Calculated properties

crystal	symmetry	theory	remark	result
K2NiF4-type barium orthoplumbate	-	r2SCAN	-	formation enthalpy -2.22 eV/atom
rhombohedral Ba2Ca2Ni13	R-3m	r2SCAN	the magnetic order is undecided	site magnetic moment (max.) 0.58 Bohr magnetons; saturation magnetisation μ_0M_s 0.22 T; magnitude of the spin polarization at the Fermi level 59 %; FM stabilisation energy against the most favourable competing order 2 meV per magnetic atom